When Tl2MnHf2S6 (C2/m) is calculated with r²SCAN shifted to the HSE06 gap, the calculated onset above band gap is 0.29 eV, the onset of direct absorption at 10 per μm is 2.74 eV, the direct absorption at 589 nm is 0.00 per μm and the efficiency of an ideal solar cell 0.5 μm thick by direct absorption is 13.7 %.